We ran r2SCAN meta-GGA on In1 N2 Sc1 (space group No. 141) (under biaxial strain of -0.75% in the (001) plane) and found that its atomic volume is 12.0 A^3/atom. We ran HISS on Ba1 Bi1 I1 Sr1 (space group No. 160) and found that its atomic volume is 44.2 A^3/atom. We ran HSE12s on Ge1 Se1 Sn1 Te1 (space group No. 99) (3 GPa) (remark: doubtful: the cells may differ in a second way, such as a distortion that only some of them made, so their differences needn't come from the stated change) and found that its atomic volume is 26.5 A^3/atom. We ran r2SCAN50 on Au3 F2 H4 Li3 (space group No. 8) and found that its atomic volume is 11.6 A^3/atom.